DFT results

Crystal, Symmetry, Case, Functional, Remark, Result
MgLa2Zn4Si3, C222, -, optB88-vdW, -, DOS near E_F (about ±0.4 eV) 0.335 states/eV per atom
Ba3CaNi, "R-3m, No. 166", "zinc replacing nickel, 1/7 substitution", HSE03, -, DOS near E_F (about ±0.4 eV) 0.825 states/eV per atom
CuGaLa, "P31m, No. 157", -, N12, -, DOS near E_F (about ±0.4 eV) 0.648 states/eV per atom
Mo3Se6TaTe2, "Cm, No. 8", "neutral tellurium-on-molybdenum antisite defect (site 1 of 3), cell size N_atoms = 24", r2SCAN+rVV10, "doubtful: the average over energy may be far from the value at the Fermi level itself, and can even change the other way", DOS near E_F (about ±0.4 eV) 0.223 states/eV per atom
Cu3Ni3S8, "R-3m, No. 166", "gold replacing copper (6-fold site), 1/6 substitution", HSEsol, -, DOS near E_F (about ±0.4 eV) 0.465 states/eV per atom
NbPd12Sn3, "P4/mmm, No. 123", "neutral vacant palladium site (site 4 of 5), cell size N_atoms = 32", hybrid DFT (HSE06), -, DOS near E_F (about ±0.4 eV) 0.304 states/eV per atom
Fe2CoGe, F-43m, "Ru substituting for Fe (next to 4 Co and 4 Fe), 1 in 16", DFT-PBEsol, -, DOS near E_F (about ±0.4 eV) 0.686 states/eV per atom; spin polarization around the Fermi energy -4.26 %; total magnetization of the cell 39.37 μ_B; maximum spin magnetic moment on a single atom 2.660 μ_B
AgCu8Pt3, "Pmmm, No. 47", "gold replacing copper (site 4 of 5), 1/32 substitution", optPBE-vdW, -, DOS near E_F (about ±0.4 eV) 0.434 states/eV per atom
Pd4Sb4Zr3, "P1, No. 1", "neutral vacant zirconium site (8-fold site), cell size N_atoms = 33", hybrid DFT (HSE06), -, DOS near E_F (about ±0.4 eV) 0.326 states/eV per atom
PtS6SnTa, "P1, No. 1", "niobium replacing tantalum, 1/4 substitution", DFT (r2SCAN), "doubtful: the cells may differ in a second way, such as a distortion that only some of them made, so their differences needn't come from the stated change", DOS near E_F (about ±0.4 eV) 0.229 states/eV per atom
CdPtSi, Pnma, -, WC, -, DOS near E_F (about ±0.4 eV) 0.318 states/eV per atom
Ba6IrPt2, "R-3, No. 148", "lanthanum replacing barium, 1/24 substitution", hybrid DFT (HSE06), -, DOS near E_F (about ±0.4 eV) 0.559 states/eV per atom
Cu2Rh7Sr3, "C2/m, No. 12", -, HSE12s, -, DOS near E_F (about ±0.4 eV) 0.597 states/eV per atom
CaRhAl5, P4/mmm, "Zr substituting for Ca, 1 in 4", TM, -, DOS near E_F (about ±0.4 eV) 0.302 states/eV per atom
AsCu3Te4, "Pmn2_1, No. 31", "lead replacing arsenic, 1/4 substitution", r2SCAN+SOC, -, DOS near E_F (about ±0.4 eV) 0.398 states/eV per atom
PtTe5, Cmmm, "Sb substituting for Pt, 1 in 6", DFT-PBEsol, doubtful, DOS near E_F (about ±0.4 eV) 0.395 states/eV per atom
Pb3Si4Zn5, "P-43m, No. 215", -, DFT-PBEsol, -, DOS near E_F (about ±0.4 eV) 0.358 states/eV per atom; maximum zone-centre phonon frequency ω_max of the modelled cell 232.5 1/cm
TiAl3 (titanium trialuminide), "I4/mmm, No. 139", "magnesium replacing titanium (site 1 of 2), 12.5% Mg-doped", hybrid DFT (HSE06), -, DOS near E_F (about ±0.4 eV) 0.292 states/eV per atom
ScYZn6, "P4/mmm, No. 123", -, DFT (r2SCAN), -, DOS near E_F (about ±0.4 eV) 0.281 states/eV per atom
Ti4WCo3, P4/mmm, "Hf substituting for Ti (next to 4 Co, 6 Ti and 4 W), 1 in 16", DFT-PBEsol, -, DOS near E_F (about ±0.4 eV) 1.020 states/eV per atom
Mn2FeSi, I4/mmm, "neutral Mn vacancy (next to 4 Fe and 4 Mn), 32-atom cell", DFT (r2SCAN), -, DOS near E_F (about ±0.4 eV) 0.748 states/eV per atom; spin polarization around the Fermi energy -14.76 %; total magnetization of the cell 59.58 μ_B; maximum spin magnetic moment on a single atom 3.352 μ_B
Au10CaCu2, "P-1, No. 2", "neutral vacant gold site (12-fold site), cell size N_atoms = 26", DFT-PBEsol, -, DOS near E_F (about ±0.4 eV) 0.294 states/eV per atom
Si6VW2, "C222, No. 21", "neutral interstitial carbon atom, cell size N_atoms = 36", r2SCAN+SOC, -, DOS near E_F (about ±0.4 eV) 0.228 states/eV per atom
Mo3Se4Te4V, "P3m1, No. 156", -, rVV10, "doubtful: the moment doesn't fit the electron count, so bands are partly filled on this k-mesh", DOS near E_F (about ±0.4 eV) 0.220 states/eV per atom; spin polarization around the Fermi energy -17.03 %; maximum spin magnetic moment on a single atom 0.876 μ_B